Simulation summary

MgCuO2 (Cmme), +3% uniaxial strain along [010] | PBEsol+U | calculated band gap: 0.0 eV